HSE06 ΔSCF on r2SCAN+rVV10 geometries gives a surface O atom (bonded to C and Si, and to Al of the adsorbate; 0.9 Å below the adsorbate-free surface's top heavy atom) beside reacted AlCl3 (split into AlCl2 (on O) and CH3Cl (with CH3 from the slab, with no bond to the surface)) on α-cristobalite SiO2(101) with 4.9 OCH3 per nm² (coverage 0.61 per nm²) (remark: its lab check passed, but had no case like this; other products may be lower) a core-level O 1s binding energy (from the vacuum level of the adsorbate-free surface, calibrated to one measured line) of 538.82 eV and a core-level O 1s binding-energy shift (relative to the substrate's own line) of 2.02 eV.
r2SCAN ΔSCF on r2SCAN+rVV10 geometries predicts that a surface O atom (bonded to 2 H and Hf; donating an H bond to Cl, donating an H bond to O; 2.8 Å below the adsorbate-free surface's top heavy atom) beside reacted WCl6 (split into Cl5W (on Hf and O) and Cl (on Hf)) on amorphous HfO2 with 6.7 OH groups/nm² (coverage 0.84 per nm²) (remark: its lab check passed, but had no case like this; one small patch, and a learned potential made the glass; other products may be lower) has a core-level O 1s binding energy (from the vacuum level of the adsorbate-free surface, calibrated to one measured line) of 537.61 eV, a core-level O 1s binding-energy shift (relative to the substrate's own line) of 3.26 eV, an initial-state part of the O 1s shift (relative to the substrate's own line) of 1.71 eV and a final-state (screening) part of the O 1s shift (relative to the substrate's own line) of 1.55 eV.